{"compound": "gas-phase dissociation IrCp(CNMe) → Ir(CNMe) + Cp", "system": "CNMe: methyl isocyanide", "method": "ωB97M-V//ωB97X-D3(BJ)", "remark": "not checked against measurements; a ground state's spin is unsure", "bond dissociation energy at 0 K [eV]": 3.17}
{"compound": "gas-phase dissociation SiF2(NHMe) → SiF(NHMe) + F", "method": "PBE0-D3(BJ)//ωB97X-D3(BJ)", "remark": "not checked against measurements", "bond dissociation energy at 0 K [eV]": 4.50}
{"compound": "the gas-phase dissociation GaH(OH2) → Ga(OH2) + H", "method": "B2GP-PLYP-D3(BJ)//ωB97X-D3(BJ)", "remark": "not checked against measurements", "bond dissociation energy at 0 K [eV]": 2.78}
{"compound": "gas-phase dissociation MoF5(NHtBu) → MoF4(NHtBu) + F", "method": "ωB97M-V//ωB97X-D3(BJ)", "remark": "not checked against measurements", "bond dissociation energy at 0 K [eV]": 3.07}